With PBEsol0, we obtain for ordered BaTe0.75Se0.25 (space group Im-3m, #229) (remark: doubtful: it includes the strain energy of another functional's geometry) a ΔE_mix vs. Pm-3m BaTe and Pm-3m BaSe of 25.45 meV per atom.

With PBEsol, we obtain for ordered BaTe0.5Se0.5 (space group P4/mmm, #123) a ΔE_mix vs. Pm-3m BaTe and Pm-3m BaSe of 32.92 meV per atom.